DFT results

Compound  Symmetry  Functional  CBM effective mass [m₀]  measured
RuOBr2  Immm, #71  r2SCAN+rVV10  0.54  -
IrRh2MgO6  R3, #146  r²SCAN  35.00  -
α-Li3Sc2P3O12  -  r²SCAN  23.00  -
ordered Sc0.25Ga0.75N  Cm, #8  r²SCAN  0.23  -
SrRb2Cl4  Pbam, #55  r2SCAN+rVV10  0.50  -
Sr2AuRhO6  C2/m  r²SCAN  6.10  -
Ce2Cs2SeS3  P3m1, #156  r2SCAN+rVV10  1.30  -
TiCs2TeSe2  Cmcm, #63  r2SCAN+rVV10  0.96  -
NiMg2O3  C2/m, #12  r2SCAN+U  5.60  -
Mn2La2O3Se2  I4/mmm, #139  r²SCAN  1.10  -
Ba3GaS4Br  Pnma  r2SCAN+rVV10  0.66  -
Ag2HP3O9  P-1, #2  r²SCAN  0.65  -
Fr4AmO4  C2/m  r2SCAN+rVV10  4.30  -
Ag3HS2  R-3m  r²SCAN  0.41  -
Al2Ga2As2O9  Pbam, #55  r²SCAN  0.80  -
TiRbSe3  P-1, #2  r2SCAN+rVV10  1.60  -
Mn2Ca2O7  P-1, #2  r2SCAN+U  11.00  -
PtLiRbBr6  P312, #149  r2SCAN+rVV10  5.60  -
ordered ZnTe0.5S0.5  P-4m2, #115  r²SCAN  0.18  -
Ti3Pt4Bi4  I-42m  r²SCAN  0.48  -
C10H2N4O8Pb3  C2/c, #15  r2SCAN+rVV10  3.40  -
Sr6Si2NF  Fm-3m, #225  r2SCAN+rVV10  0.11  -
SiO2  Imma, #74  r²SCAN  0.69  SiO2 (amorphous): electron mass = 0.5 m_e (film, tunnelling effective mass, thermally grown thin oxide, Fowler-Nordheim tunnelling)
Be2Tl3NaF8  P-3m1, #164  r²SCAN  0.52  -